Calculated properties

| compound | symmetry | functional | net magnetic moment μ [μB/atom] |
|---|---|---|---|
| MgSr2TeO6 | R-3 | DFT (r2SCAN) | 0.00 |